Formula & Space group & Case & Method & Calculated lowest direct band-gap energy E_dir [eV] & Highest spin magnetic moment among all atomic sites [μ_B] & Strain energy per atom [meV/atom] & avg. in-plane stress (+ = tension) [GPa] \\
\hline
CaCoF5 & C2/m & biaxially strained by -2% in the (001) plane & HSE06 & 4.501 & 3.298 & 9.425 & -4.930 \\